Computed values

Mg₅AuZn₂ (space group I4/mcm, No. 140)
functional: rVV10
electronic DOS in a window of about ±0.4 eV centered on the Fermi energy: 0.310 states/eV per atom

SnGe3C2 (space group P3m1), neutral Ge vacancy (site 1 of 3), 24-atom cell
functional: PBEsol
electronic DOS in a window of about ±0.4 eV centered on the Fermi energy: 0.211 states/eV per atom

CuSe (space group Cmcm), I substituting for Se (4-fold site), 1 in 18
functional: HSE06
electronic DOS in a window of about ±0.4 eV centered on the Fermi energy: 0.277 states/eV per atom

Ta₃B₂ (space group P4/mbm, No. 127), substitutional Cl on the B site, 1 of 12 replaced
functional: LDA
electronic DOS in a window of about ±0.4 eV centered on the Fermi energy: 0.269 states/eV per atom

Yb₅Sn₃ (space group I4/mcm, No. 140), neutral Sn vacancy (10-fold site), 32 atoms per supercell
functional: r²SCAN+D3(BJ)
remark: doubtful
electronic DOS in a window of about ±0.4 eV centered on the Fermi energy: 9.167 states/eV per atom

Zr5Ga4 (space group P63/mcm), Ta substituting for Zr (14-fold site), 1 in 20
functional: HSEsol
electronic DOS in a window of about ±0.4 eV centered on the Fermi energy: 0.660 states/eV per atom

ordered Hf₀.₅Ti₀.₅N (space group I4₁/amd, No. 141), neutral Hf vacancy, 32 atoms per supercell
functional: OFR2
electronic DOS in a window of about ±0.4 eV centered on the Fermi energy: 0.378 states/eV per atom

FeIr3 (space group Pm-3m), Pb substituting for Fe, 1 in 8
functional: HSE06
electronic DOS in a window of about ±0.4 eV centered on the Fermi energy: 0.659 states/eV per atom
spin polarization P close to the Fermi level: 8.49 %
total magnetization of the cell: 28.66 Bohr magnetons
maximum spin magnetic moment on a single atom: 3.685 Bohr magnetons

W₂TiSi₂C₅ (space group R3m, No. 160), neutral antisite Ti on the W sublattice (site 2 of 2), 40 atoms per supercell
functional: HSE12s
electronic DOS in a window of about ±0.4 eV centered on the Fermi energy: 0.259 states/eV per atom

Cu₄Te₂S (space group P2₁/m, No. 11), neutral Cu vacancy (site 2 of 3), 28 atoms per supercell
functional: r²SCAN+SOC
electronic DOS in a window of about ±0.4 eV centered on the Fermi energy: 0.488 states/eV per atom

Sc₂ZrS (space group C2/m, No. 12)
functional: PBEsol
electronic DOS in a window of about ±0.4 eV centered on the Fermi energy: 1.013 states/eV per atom
G_VRH: 26.60 GPa
Hill-averaged Young's modulus: 71.79 GPa
Hill-averaged Poisson ratio: 0.349
longitudinal sound velocity vl (polycrystalline): 5.169 km/s
polycrystalline shear wave velocity: 2.488 km/s

MgRu₆As₄ (space group P6̄m2, No. 187), neutral antisite Mg on the Ru sublattice (4-fold site), 33 atoms per supercell
functional: HSE06
electronic DOS in a window of about ±0.4 eV centered on the Fermi energy: 0.356 states/eV per atom